CH2CHCH2 on nickel-terminated δ-Ni2Si(100) (axes b < a < c) with a pre-existing chlorine coverage of 1.9 atoms per nm² (1.05 nm² cell) was studied in rev-vdW-DF2, where its shortest bond from adsorbate C to surface Ni equals 2.05 Å, its longest C-H bond length within the adsorbate equals 1.10 Å and its longest C-C bond length within the adsorbate equals 1.45 Å.